First-principles data

crystal  space group  case  theory  remark  result
Ta3N5  Cmcm  Sc on Ta's site, on the 4c site with 6 N neighbours at a mean 2.08 Å  DD-RSH-CAM  -  nearest-neighbour Sc–N distance, charge state +3 2.08 Å; Sc off-site displacement, q = +3 0.29 Å; nearest-neighbour Sc–N distance, charge state +2 2.12 Å; Sc off-site displacement, q = +2 0.14 Å; nearest-neighbour Sc–N distance, charge state -2 2.12 Å; Sc off-site displacement, q = -2 0.01 Å
Si2CN4  Aea2  Sc on C's site  DD-RSH-CAM  this charge state isn't settled  nearest-neighbour Sc–N distance, charge state -1 1.83 Å; Sc off-site displacement, q = -1 1.56 Å; nearest-neighbour Sc–N distance, charge state -2 1.87 Å; Sc off-site displacement, q = -2 1.51 Å; nearest-neighbour Sc–N distance, charge state -3 1.91 Å; Sc off-site displacement, q = -3 1.56 Å